| crystal | symmetry | case | theory | remark | result |
|---|---|---|---|---|---|
| Bi3InMo2O12 | C2/c | F on O's site, site 8f at 0.05 0.29 0.53 | DFT-HSE06 | further charges may be stable | transition level above valence band (+1/0) 3.25 eV; transition level below conduction band (+1/0) 0.70 eV |
| bixbyite indium oxide | - | vacancy–titanium defect pair (V$_{In}$–Ti$_{In}$) | DFT-r2SCAN | the host may rearrange around Ti_In–v_In(+1) | transition level above valence band (+1/-2) 0.97 eV |